| formula | space group | case | functional | remark | result |
|---|---|---|---|---|---|
| Na₂HgSnSSe₃ | Cm, no. 8 | - | PET-OMAD-S (machine-learned potential) | - | E_f -0.60 eV atom⁻¹ |
| LiCaBi | P63/mmc | - | PBEsol | - | mean atomic volume 25.2 Å^3/atom |
| lutetium orthotantalate | Cmc2₁, no. 36 | - | PBEsol | - | hole effective mass m_h* harmonically averaged over directions 1.846 m_0 |
| LiBrF₆ | R3̄m, no. 166 | - | HSE06 | - | E_f -1.20 eV atom⁻¹ |
| Sr₂UCu₂S₅ | C2/m, no. 12 | [001]–[010] shear strain: +4.5% | HSE06 | - | calculated band gap 1.50 eV |
| Ag7Ga2 | P-3m1 | - | PBEsol+D3(BJ) | - | density of states within about 0.2 eV of the Fermi energy 0.265 states/eV per atom |
| AgBi₃O₆ | P2/m, no. 10 | - | PBEsol | - | E_f -0.96 eV atom⁻¹ |
| TlPbBr₃ | Pnma, no. 62 | - | LDA | doubtful: it includes the strain energy of another functional's geometry | E_f -1.07 eV atom⁻¹ |